First-principles data

InScS2 (space group No. 166) by PET-MAD-S 1.6+D3(BJ) (machine-learned potential) → formation energy -1.59 eV/atom